Simulation summary

| Formula | Space group | System | Theory | Density of states within about 0.4 eV of the Fermi energy [states/eV per atom] |
|---|---|---|---|---|
| SnGe6 | #166 | neutral Ge-on-Sn antisite defect, 42-atom supercell | DFT (r2SCAN) | 0.037 |